First-principles data

Calculations on Ca2ScOsO6 [P21/c] with HSE06 hybrid DFT yield a calculated Eg^dir of 2.39 eV.
With r2SCAN+U, we obtain for Mo₂CrO₆ [P2₁/c] a modulus of rigidity of 96 GPa and a Young's modulus of 251 GPa.
Calculations on BaCr5Fe3 [P-3m1] with r2SCAN meta-GGA yield a calculated density of 5.95 g/cm³, an energy relative to competing phases of 96 meV per atom, a cohesion energy of 3.62 eV atom⁻¹ and a density of states at the Fermi energy of 0.39 per eV per atom.
Calculations on Ga₄O₅ [Pc] with r2SCAN meta-GGA yield a calculated density of 5.64 g/cm³, an energy relative to competing phases of 39 meV per atom and a cohesion energy of 4.75 eV atom⁻¹.
Calculations on V2AgAl [P4/nmm] with r2SCAN meta-GGA yield a formation energy from the elements of -0.2 eV atom⁻¹.
With r2SCAN meta-GGA, we obtain for Al₃Cd₂Ag₃O₈ [P4̄] a calculated band-gap energy of 0.6 eV.
Calculations on Zn11Ga2O14 [R3m] (no spin) with r2SCAN+U yield an atomic volume of 11 Å³ per atom.
With r2SCAN+U, we obtain for La4Cu3MoO12 [P21/m] a bulk modulus K of 116 GPa.
Calculations on CrInBr₇ [P1̄] with r2SCAN+U+rVV10 yield a calculated density of 4.58 g/cm³ and an energy relative to competing phases of 11 meV per atom.
With r2SCAN+rVV10, we obtain for PtSiSb₂ [C2/c] an atomic volume of 22 Å³ per atom.
With r2SCAN meta-GGA, we obtain for ZrSc₄N₂ [C2/m] an energy relative to competing phases of 20 meV per atom and a density of states at the Fermi energy of 0.53 per eV per atom.
Calculations on SrK₃F₅ [P2₁/m] with r2SCAN meta-GGA yield an atomic volume of 19 Å³ per atom.